{"compound": "TaOs", "space_group": "C2/c", "method": "DFT-PBEsol", "electronic DOS in a window of about ±0.4 eV centered on the Fermi energy [states/eV per atom]": 0.638}
{"compound": "Sc2BiO2", "space_group": "I4/mmm", "system": "(101) surface, 3.5 Å film", "method": "DFT (LDA)", "E_vac − E_F [eV]": 3.98}
{"compound": "Na2TlFeO4", "space_group": "P2/m", "system": "Sn_{Tl} center, on 1 of 4 sublattice sites", "method": "DFT (r2SCAN)", "remark": "doubtful", "total magnetization of the cell [μB]": 0.000, "max. atomic spin moment m_s [μB]": 3.964}
{"compound": "LaNiFeAl2", "space_group": "P4/nmm", "method": "DFT-PBEsol", "cell parameter a [Å]": 4.213, "cell parameter along the c axis [Å]": 9.667, "density [g/cc]": 5.950, "⟨d_NN⟩ [Å]": 2.549, "average distance from Fe to its 4 nearest neighbors [Å]": 2.393}
{"compound": "arsenious oxide", "space_group": "C2", "system": "free-standing 2D crystal, 4 monolayers", "method": "HSE12s", "computed direct band gap [eV]": 5.328, "observed": "bulk As2O3 (monoclinic, P21/c): band gap 4.0 eV"}
{"compound": "bridgmanite (MgSiO3)", "space_group": "Pnma", "system": "Co substituting for Mg, 1 in 8", "method": "DFT (r2SCAN)", "computed largest energy gap near the Fermi level [eV]": 2.124, "computed energy gap between occupied and unoccupied states [eV]": 2.124, "observed": "undoped MgSiO3 (enstatite, Pbca): band gap 8.8 eV (300 K, normal-incidence specular reflectance)"}
{"compound": "Ba3Pt7Ga2(100) slab", "space_group": "C2/m", "system": "9.2 Å thin film", "method": "SOGGA", "electronic DOS in a window of about ±0.2 eV centered on the Fermi energy [states/eV per atom]": 0.474}
{"compound": "AuSn3", "space_group": "C2", "system": "V_{Au}⁰ center (site 2 of 3), simulation box of 32 atoms", "method": "DFT (r2SCAN)", "electronic DOS in a window of about ±0.4 eV centered on the Fermi energy [states/eV per atom]": 0.415}
{"compound": "MgPbSnS3", "space_group": "P3m1", "method": "DFT-PBEsol", "C44 [GPa]": 45.52, "ν_H": 0.285, "polycrystalline longitudinal elastic wave velocity v_l [km/s]": 4.432, "v_t (polycrystal) [km/s]": 2.431, "θ_D from elastic constants [K]": 286.2}
{"compound": "CuSiAsS(11-20) slab", "space_group": "R3m", "system": "9.4 Å thin film", "method": "DFT-PBEsol", "ionisation energy [eV]": 5.11}
{"compound": "Y2PtNiC", "space_group": "P4/mmm", "system": "Pd_{Ni} center, on 1 of 6 sublattice sites", "method": "MACE-MPA-0 (machine-learned potential)", "substitution energy [eV]": 0.63}
{"compound": "NbRuCu", "space_group": "I4mm", "system": "Ta_{Nb} center, on 1 of 9 sublattice sites", "method": "PET-MAD-S 1.6 (machine-learned potential)", "substitution energy [eV]": -0.18}
{"compound": "Nb3B2", "space_group": "P4/mbm", "method": "PBEsol+DMFT", "highest long-lived on-site d-electron moment in the paramagnetic (PM) phase [μB]": 0.000, "maximum short-time (τ = 0) d-shell moment [μB]": 1.693}
{"compound": "MoZn6", "space_group": "Fm-3m", "system": "Au_{Zn} center, on 1 of 24 sublattice sites", "method": "optB88-vdW", "remark": "doubtful: it includes the strain energy of another functional's geometry", "substitution energy [eV]": 0.44}
{"compound": "Au4Ga3Sn3", "space_group": "P3m1", "method": "DFT (LDA)", "electronic DOS in a window of about ±0.4 eV centered on the Fermi energy [states/eV per atom]": 0.334}
{"compound": "VBiO3(100) slab", "space_group": "Pnma", "system": "8.4 Å thin film", "method": "DFT (r2SCAN)", "electron affinity [eV]": 3.61}
{"compound": "Ba2PtCu(11-20) slab", "space_group": "R3m", "system": "4.4 Å thin film", "method": "hybrid DFT (HSE06)", "E_vac − E_F [eV]": 2.54}
{"compound": "MnGaGe(001) slab", "space_group": "I4/mmm", "system": "11.5 Å thin film", "method": "DFT-PBEsol", "surface energy γ [J/m2]": 1.33}
{"compound": "RhPdZnAl(110) slab", "space_group": "P4mm", "system": "4.3 Å thin film", "method": "DFT (LDA)", "E_vac − E_F [eV]": 4.98}
{"compound": "CsAgTeS3", "space_group": "P21/c", "system": "Mg_{Ag} center, on 1 of 4 sublattice sites", "method": "TASK", "max. atomic spin moment m_s [μB]": 0.109}
{"compound": "Ag2HgGeSSe3", "space_group": "Cm", "method": "HISS", "computed energy band gap [eV]": 1.07}
{"compound": "Ba2SrFeO6", "space_group": "I4/m", "method": "DFT (r2SCAN)", "remark": "doubtful", "volume [Å^3/atom]": 15.0}
{"compound": "Zr3InB", "space_group": "Pm-3m", "method": "PET-OMat-S (machine-learned potential)", "polycrystalline shear modulus in the Voigt-Reuss-Hill approximation [GPa]": 71.91, "Young's modulus E in the Hill approximation [GPa]": 177.4, "C11 [GPa]": 222.1, "C12 [GPa]": 55.60, "C44 [GPa]": 65.20, "ν_H": 0.234}
{"compound": "Bi2Ge3O9", "space_group": "P63/m", "system": "Ga_{Ge} center, on 1 of 6 sublattice sites", "method": "DFT-PBEsol", "remark": "doubtful", "total magnetization of the cell [μB]": 0.412, "max. atomic spin moment m_s [μB]": 0.038}